a free-standing (001) film of 6 cation layers cut from tetragonal (P42/nmc) Hf0.5Zr0.5O2, indexed on a 3.6 × 3.6 × 5.2 Å cell, Hf and Zr in alternate planes, with 2 H2O taken up on each face per 26 Å² cell | one-shot HSE06 on r2SCAN+rVV10 orbitals and geometries (remark: the same calculation in r2SCAN+rVV10 missed its lab check; the bare film is only metastable; it may have no barrier to the lower form; only metastable) | ΔE$_{ads}$ per H$_2$O vs. the bare slab (exothermic if negative) -1.088 eV
isolated slab with 8 metal-atom layers built from bulk ferroelectric Pca21 ZrO$_2$ in the (011) orientation, polar axis along c, each face with 3 extra O in peroxide form per 38 Å² surface cell | LDA on r2SCAN+rVV10 geometries (remark: not checked against measurements; includes the effect of the field from its faces' net charge; the bare film is only metastable) | peroxide formation energy per added O, referenced to the clean slab and O$_2$ (negative = exothermic) -0.001 eV
freestanding HfO$_2$ membrane with (100) faces and 6 cation layers, derived from the antipolar orthorhombic Pbca polymorph, top and bottom surfaces each with 1 HF added per 26 Å², Miller indices of the 10.0 × 5.2 × 5.0 Å cell | r2SCAN+rVV10 (remark: not checked against measurements; the bare film is only metastable) | ΔE$_{ads}$ per HF vs. the bare slab (exothermic if negative) -2.591 eV